Simulation summary

Na2SiO3 (space group Cmc21), +2.4% biaxial strain in the (010) plane, other dimensions held / GLLB-SC (remark: doubtful) / hole mass (harmonic mean over directions) 4.230 m_e
Tl2TeCl6 (space group Fm-3m) / PBEsol / hole mass (harmonic mean over directions) 7.040 m_e